Calculated properties

With CAM-B3LYP, we obtain for ordered Hg0.2Zn0.8S0.2Te0.8 [F222] an onset of strong absorption (10 per μm) of 4.674 eV, a reflectance at 589 nm of 16.52 %, a refractive index at 589 nm of 2.369, an extinction coefficient at 589 nm of 0.000, a refractive index at 193 nm of 3.082 and an extinction coefficient at 193 nm of 1.015.